First-principles data

| crystal | space group | system | theory | remark | CBM depth below vacuum [eV] |
|---|---|---|---|---|---|
| SnPbTe2(110) slab | P4/mmm, #123 | 9.5-Å-thick slab | LAK | - | 3.61 |
| SnCs2BrCl5(100) slab | I4mm, #107 | 7.4-Å-thick slab | PBEsol | - | 4.41 |
| Zn2CdSSe2(010) slab | Cm, #8 | 8.1-Å-thick slab | PBE | - | 4.05 |
| ZrHfS2Se2 | P2/m, #10 | 2D slab, layer count 2 | PBE+D3(BJ) | - | 5.29 |
| Al5P4As | Imm2 | (100) surface, 7.8 Å film | PBE+D3(BJ) | - | 4.24 |
| SnSSe | Cm | sheet, 2 layers | optB88-vdW | doubtful | 5.49 |
| BiSbSeTe2 | C2/m, #12 | 2D slab, layer count 2 | PBE+D3 | - | 4.49 |
| monoclinic lanthanum niobate(010) slab | - | 11.4-Å-thick slab | PBE | - | 2.98 |